Simulation summary

## rhombohedral ordered InSe0.75S0.25 in R3m, +2% biaxial strain in the (0001) plane, other dimensions held
r2SCAN+D3(BJ) results
strain energy: 6.691 meV atom⁻¹
mean in-plane normal stress in the tension-positive convention: 1.792 GPa

## orthorhombic Ti4N3 in Cmmm
GFN1-xTB (tight binding) results
G_VRH: 73.36 GPa
Hill-averaged Young's modulus: 197.7 GPa
VRH Poisson's ratio: 0.348
polycrystalline longitudinal elastic wave velocity v_l: 7.705 km/s
polycrystalline transverse sound velocity: 3.723 km/s
Debye temperature from elastic constants: 569.5 K

## tetragonal FePt4Ni4 in I4/mmm
r2SCAN results
polycrystalline transverse sound velocity: 2.592 km/s
Debye temperature from elastic constants: 367.1 K

## Sc6Ir3Ni2Pd in Cmmm
r2SCAN results
mean interatomic distance between nickel and its 14 nearest neighbouring atoms: 2.953 Å